HSE06 hybrid DFT predicts that rhombohedral NaScBi2O6 [R3] (biaxially strained by +1.5% in the (0001) plane) has a calculated minimum direct band gap of 1.635 eV.
PET-OMat-S (machine-learned potential) gives tetragonal ZrNb2Mo [P4/mmm] an isotropic shear modulus μ (Hill approximation) of 35.46 GPa, a Hill Young's modulus EH of 98.14 GPa, a stiffness matrix element C11 of 245.9 GPa, a stiffness matrix element C12 of 112.2 GPa, a stiffness matrix element C13 of 91.34 GPa and a stiffness matrix element C33 of 197.9 GPa.
HSE06 hybrid DFT gives tetragonal Al5As4Sb [I-4m2] (uniaxial ε_[001] = +1%, ε⊥ = 0) a calculated Eg of 1.78 eV.
r2SCAN+rVV10 predicts that rhombohedral Hf2VMo2 [R-3m] (uniaxial ε_[11-20] = +3.6%, ε⊥ = 0) has a DOS within ~0.2 eV of EF of 1.016 states/eV per atom.